Computed values

According to GGA-PBEsol, Ba₂SrSnSe₃S in Pm (remark: doubtful) has an electron effective mass m* of 0.43 m0.